Simulation summary

| compound | space group | case | measured | theory | electron-phonon resistivity at 300 K [μΩ·cm] |
|---|---|---|---|---|---|
| PtMg$_2$ | I4/mcm | - | - | GGA-PBEsol | 8.3 |
| Ta | Im$\bar{3}$m | biaxially strained by -1.5% in the (111) plane | unstrained Ta (bcc, Im-3m): resistivity = 12.3 μΩ cm | GGA-PBEsol | 12.5 |
| Hf2NbRu2Cu | P4mm | - | - | GGA-PBEsol | 39.5 |
| TiMoSiGe$_3$ | C2 | - | - | GGA-PBEsol | 48.5 |
| Pd | Fm$\bar{3}$m | biaxially strained by -0.75% in the (111) plane | unstrained Pd (Fm-3m): resistivity = 10.8 μΩ cm (bulk value) | GGA-PBEsol | 7.7 |
| AuRhCa$_2$N | P4/mmm | - | - | GGA-PBEsol | 7.4 |
| GaPdMg | P$\bar{6}$m2 | - | - | r²SCAN | 8.6 |
| InZnCa | C2/m | - | - | r²SCAN | 24.1 |
| Al$_2$TiSi | Cmcm | - | - | GGA-PBEsol | 33.9 |
| NbIrCo2 | P4/mmm | +0.8% biaxial strain in the (110) plane | - | r²SCAN | 11.1 |
| WNb$_2$ZrP$_4$ | Pmm2 | cell parameters taken from TaNb$_2$WP$_4$ | - | GGA-PBEsol | 43.4 |
| PtRhRu$_4$ | P$\bar{6}$m2 | - | - | r²SCAN | 12.7 |
| SrPtZn2 | R3m | - | - | GGA-PBEsol | 20.5 |
| Al$_2$InMgSr | Imm2 | - | - | r²SCAN | 15.4 |
| Ru$_2$TaV$_3$ | P4/mmm | - | - | GGA-PBEsol | 56.3 |
| Hf$_2$YN$_3$ | P$\bar{3}$m1 | - | - | GGA-PBEsol | 12.8 |
| NiAs-type TiAs | - | under an applied pressure of 2 GPa | - | GGA-PBEsol | 36.9 |
| VTiTaN$_3$ | P$\bar{6}$ | - | - | GGA-PBEsol | 26.4 |
| Al$_5$PtTaTi | Pmm2 | - | - | r²SCAN | 26.3 |
| GaNbY | P4/nmm | cell parameters taken from YNbSi | - | GGA-PBEsol | 35.0 |
| ZrHfGeN | P$\bar{6}$m2 | cell parameters taken from HfZrSnN | - | GGA-PBEsol | 25.8 |
| RuY | Pm$\bar{3}$m | - | - | GGA-PBEsol | 6.5 |
| Zn$_2$PdBa | R3m | - | - | GGA-PBEsol | 29.5 |
| SnAl$_5$ | Cmmm | - | - | r²SCAN | 5.0 |
| CuTaGeSi | P4/nmm | - | - | r²SCAN | 54.6 |
| Ga$_2$NAs | P3m1 | biaxially strained by -0.5% in the (0001) plane | - | r²SCAN | 42.0 |
| PdIr | P$\bar{6}$m2 | - | - | GGA-PBEsol | 20.2 |
| TaNbB4 | Pmmm | 1 + 1 superlattice | - | r²SCAN | 11.7 |
| Ag$_2$ScY | P4/mmm | - | - | GGA-PBEsol | 23.2 |
| AgPt$_3$ | P$\bar{6}$m2 | - | - | r²SCAN | 11.5 |
| ordered Zr$_{0.5}$Ti$_{0.5}$Cu$_2$In | P4/mmm | - | - | r²SCAN | 19.3 |
| ZrWSi$_2$ | P2$_1$/m | - | - | GGA-PBEsol | 80.7 |